crystal, symmetry, method, elastic constant C44 [GPa], elastic constant C55 [GPa], elastic constant C66 [GPa], elastic constant C14 [GPa], elastic constant C15 [GPa], elastic constant C16 [GPa]
SbOF3, No. 2, r²SCAN+rVV10, 7.7, 19.4, 10.1, 0.2, -5.8, -2.7